Calculated properties

- silicon phosphide, 2D form: LAK hole effective mass mh* harmonically averaged over directions 1.549 m_0
- ZrTiO4 in P21: PBE (remark: doubtful) hole effective mass mh* harmonically averaged over directions 3.279 m_0
- HfZrGe₂O₈ in I4̄: revTPSS (remark: doubtful) hole effective mass mh* harmonically averaged over directions 1.401 m_0
- InGa3AlP5 in R3m, +2.25% biaxial strain in the (0001) plane: PBEsol hole effective mass mh* harmonically averaged over directions 0.237 m_0, E(ε) − E(0) 11.26 meV atom⁻¹, half-trace of the in-plane stress tensor (compression negative) 3.654 GPa